Relaxed structures from a DFT study of Si on Ga's site in GaAlSb2 (P-4m2)

They can include metastable forms and reference structures, such as a clean host or a free molecule. Learned potentials proposed many of the starting structures, and made any amorphous part.

A periodic cell (Al12Ga11Sb24Si, charge +1), relaxed in DD-RSH-CAM:
48
Lattice="-4.3383 -8.6766 -6.1288 4.3383 -8.6766 6.1288 -8.6766 4.3383 6.1288" pbc="T T T"
Al -6.524 -6.535 -3.072
Sb -6.52 -4.354 -1.56
Sb -2.195 -4.36 -1.56
Sb -2.179 -12.992 -1.547
Sb -6.509 -8.678 -1.528
Sb -2.178 -8.683 -1.516
Ga -4.342 -13.006 0
Ga -4.351 -8.686 0.022
Ga -4.358 -4.353 -0.006
Ga -8.677 -4.349 0.018
Sb -0.003 -15.224 1.487
Sb 0.011 -10.851 1.545
Sb -8.667 -6.517 1.532
Sb -4.333 -6.51 1.532
Sb 0.015 -6.502 1.543
Sb -8.667 -2.17 1.52
Sb -4.344 -2.184 1.525
Sb -0.003 -2.133 1.486
Sb -4.343 -10.859 1.552
Al -6.531 -10.831 3.068
Al -2.165 -10.847 3.069
Al -10.832 -6.478 3.054
Al -6.498 -6.501 3.064
Al -2.162 -6.501 3.061
Al -10.831 -2.207 3.052
Al -6.508 -2.177 3.064
Al -2.183 -2.144 3.055
Sb -6.551 -13.013 4.623
Sb -6.486 -8.67 4.587
Sb -2.141 -8.672 4.583
Sb 2.199 -8.672 4.624
Sb -6.508 -4.339 4.59
Sb -2.152 -4.324 4.569
Sb -6.507 -0.007 4.584
Ga -8.665 -8.664 6.096
Ga -4.316 -8.677 6.123
Si 4.332 -8.676 6.123
Ga -8.669 -4.338 6.135
Ga -4.329 -4.33 6.105
Ga -8.687 -0.012 6.093
Ga -4.346 0.001 6.127
Ga -0.005 -8.672 6.17
Sb -4.333 -6.499 7.638
Sb -4.336 -2.172 7.645
Sb -0.018 -6.488 7.671
Al -6.48 -6.52 9.195
Al -2.199 -6.518 9.2
Al -6.48 -2.147 9.197

A periodic cell (Al12Ga11Sb24Si, net moment 1 μB), relaxed in DD-RSH-CAM:
48
Lattice="-4.3383 -8.6766 -6.1288 4.3383 -8.6766 6.1288 -8.6766 4.3383 6.1288" pbc="T T T"
Al -2.187 -10.836 -3.082
Al -6.518 -6.497 -3.07
Al -2.188 -6.505 -3.083
Sb -6.497 -8.671 -1.556
Sb -2.158 -8.67 -1.557
Sb -2.177 -12.993 -1.541
Sb -6.519 -4.34 -1.54
Sb -2.185 -4.348 -1.545
Ga -4.34 -13.005 0.014
Ga -4.324 -8.679 -0.004
Ga -0.015 -4.382 -0.008
Ga -8.685 -4.337 0.018
Ga -4.349 -4.346 0.007
Si -12.97 -4.324 0.056
Sb -0.024 -15.113 1.494
Sb -4.345 -10.842 1.547
Sb -8.686 -6.516 1.528
Sb -4.336 -6.513 1.532
Sb 0.017 -6.52 1.549
Sb -8.687 -2.157 1.529
Sb -4.348 -2.176 1.532
Sb -0.023 -2.214 1.492
Sb 0.019 -10.818 1.55
Al -6.53 -10.83 3.06
Al -2.163 -10.85 3.063
Al -6.509 -6.5 3.054
Al -2.163 -6.497 3.062
Al -6.518 -2.172 3.062
Al -2.179 -2.167 3.055
Sb -6.525 -13.012 4.575
Sb -6.506 -8.664 4.578
Sb -2.138 -8.674 4.578
Sb 2.239 -8.664 4.625
Sb -6.501 -4.338 4.579
Sb -2.156 -4.327 4.582
Sb -6.522 -0.004 4.581
Ga -4.323 -8.68 6.107
Ga -8.679 -8.61 6.115
Ga -8.659 -4.33 6.138
Ga -4.326 -4.333 6.121
Ga -4.34 0.008 6.105
Ga 0.026 -8.671 6.154
Sb -4.348 -6.515 7.64
Sb -4.339 -2.155 7.639
Sb -0.018 -6.495 7.677
Al -6.48 -6.506 9.21
Al -2.203 -6.516 9.19
Al -6.476 -2.151 9.205

A periodic cell (Al12Ga11Sb24Si, charge -1), relaxed in DD-RSH-CAM:
48
Lattice="-4.3383 -8.6766 -6.1288 4.3383 -8.6766 6.1288 -8.6766 4.3383 6.1288" pbc="T T T"
Al -2.23 -10.857 -3.094
Al -6.533 -6.538 -3.098
Al -2.232 -6.501 -3.098
Sb -2.192 -13.05 -1.577
Sb -2.22 -8.684 -1.561
Sb -6.432 -4.351 -1.594
Sb -2.159 -4.298 -1.592
Sb -6.519 -8.681 -1.53
Ga -8.618 -4.325 -0.094
Ga -0.037 -13.019 -0.043
Ga -4.351 -8.694 0.027
Ga -0.048 -8.668 -0.012
Ga -4.293 -4.325 -0.018
Si -11.66 -4.356 1.005
Sb -0.041 -15.205 1.472
Sb 0.001 -10.854 1.5
Sb -8.716 -6.477 1.5
Sb -4.367 -6.496 1.521
Sb -0.009 -6.49 1.52
Sb -8.717 -2.174 1.501
Sb -0.05 -2.181 1.49
Sb -4.361 -2.137 1.49
Sb -4.378 -10.875 1.552
Al -2.168 -10.837 3.038
Al -6.548 -6.492 3.049
Al -2.188 -6.51 3.049
Al -6.532 -2.168 3.028
Al -2.204 -2.157 3.048
Al -6.567 -10.838 3.076
Al 2.114 -10.7 3.139
Al 2.11 -6.644 3.151
Sb -6.543 -13.002 4.618
Sb -6.518 -8.661 4.586
Sb -2.165 -8.676 4.59
Sb -6.533 -4.325 4.585
Sb -2.186 -4.336 4.58
Sb -6.512 -0.005 4.574
Sb 2.466 -8.674 4.797
Ga 0.109 -8.673 6.004
Ga -4.34 -8.658 6.135
Ga -0.003 -4.359 6.125
Ga -4.353 -4.332 6.137
Ga -8.697 -0.006 6.084
Ga -4.356 -0.002 6.142
Sb -0.045 -6.545 7.64
Sb -4.399 -6.496 7.684
Sb -4.411 -2.167 7.683
Al -2.207 -6.497 9.196

A periodic cell (Al12Ga11Sb24Si, charge -3), relaxed in DD-RSH-CAM:
48
Lattice="-4.3383 -8.6766 -6.1288 4.3383 -8.6766 6.1288 -8.6766 4.3383 6.1288" pbc="T T T"
Al -2.236 -6.453 -3.152
Al -2.252 -10.925 -3.1
Al -6.53 -6.508 -3.072
Sb -2.282 -8.682 -1.683
Sb -6.499 -8.688 -1.561
Sb -6.476 -4.333 -1.556
Sb -2.109 -4.308 -1.615
Sb -2.129 -13.056 -1.538
Ga -8.738 -4.303 -0.108
Ga -4.301 -13.025 0.022
Ga -8.658 -8.683 0.001
Ga -4.336 -8.705 0.004
Ga -0.167 -8.66 -0.035
Ga -4.262 -4.332 -0.04
Si -11.741 -4.364 1.371
Sb -0.088 -15.215 1.466
Sb 0.005 -10.848 1.466
Sb -8.742 -6.486 1.485
Sb -4.375 -6.501 1.516
Sb 0.008 -6.487 1.492
Sb -0.073 -2.22 1.472
Sb -8.715 -2.126 1.479
Sb -4.355 -2.148 1.486
Sb -4.375 -10.844 1.57
Al -2.142 -10.85 3.027
Al -6.57 -6.484 3.034
Al -2.165 -6.486 3.02
Al -6.538 -2.168 3.016
Al -6.549 -10.914 3.1
Al 2.119 -10.718 3.116
Al -2.189 -2.19 3.051
Al 2.118 -6.627 3.157
Sb -6.474 -8.671 4.525
Sb -2.111 -8.663 4.546
Sb -6.466 0.011 4.527
Sb -6.581 -4.322 4.588
Sb -2.182 -4.347 4.607
Sb -6.75 -12.995 4.745
Sb 2.489 -8.684 4.78
Ga 0.138 -8.662 6.008
Ga -8.604 -8.675 6.108
Ga -4.292 -8.643 6.087
Ga -4.382 -4.342 6.142
Ga -8.626 -0.036 6.062
Sb -0.039 -6.551 7.656
Sb -4.378 -6.513 7.684
Sb -4.399 -2.167 7.685
Al -2.189 -6.416 9.229

A periodic cell (Al12Ga11Sb24Si, charge -2, net moment 1 μB), relaxed in DD-RSH-CAM:
48
Lattice="-4.3383 -8.6766 -6.1288 4.3383 -8.6766 6.1288 -8.6766 4.3383 6.1288" pbc="T T T"
Al -2.248 -10.882 -3.099
Al -6.53 -6.529 -3.088
Al -2.242 -6.492 -3.121
Sb -2.164 -13.05 -1.564
Sb -2.242 -8.688 -1.602
Sb -6.44 -4.343 -1.585
Sb -2.13 -4.311 -1.604
Sb -6.512 -8.682 -1.539
Ga -8.663 -4.314 -0.111
Ga -4.319 -13.031 0.01
Ga -4.347 -8.699 0.021
Ga -0.091 -8.67 -0.022
Ga -4.271 -4.326 -0.028
Si -11.674 -4.358 1.156
Sb -0.065 -15.22 1.463
Sb 0.001 -10.85 1.486
Sb -8.732 -6.477 1.492
Sb -4.375 -6.497 1.52
Sb -0.006 -6.498 1.509
Sb -8.723 -2.154 1.489
Sb -0.063 -2.186 1.476
Sb -4.359 -2.14 1.49
Sb -4.378 -10.86 1.563
Al -2.157 -10.837 3.034
Al -6.563 -6.489 3.041
Al -2.182 -6.503 3.038
Al -6.54 -2.164 3.019
Al -2.196 -2.166 3.049
Al -6.562 -10.862 3.088
Al 2.117 -10.714 3.13
Al 2.112 -6.638 3.153
Sb -6.501 -8.661 4.563
Sb -2.145 -8.669 4.576
Sb -6.552 -4.321 4.581
Sb -2.179 -4.34 4.588
Sb -6.494 -0.002 4.556
Sb -6.635 -12.998 4.673
Sb 2.474 -8.681 4.788
Ga 0.121 -8.666 6.008
Ga -8.668 -8.679 6.101
Ga -4.322 -8.648 6.119
Ga -4.362 -4.333 6.134
Ga -8.663 -0.022 6.087
Ga -4.342 -0.001 6.138
Sb -4.389 -6.499 7.684
Sb -0.044 -6.55 7.651
Sb -4.408 -2.166 7.682
Al -2.2 -6.469 9.214
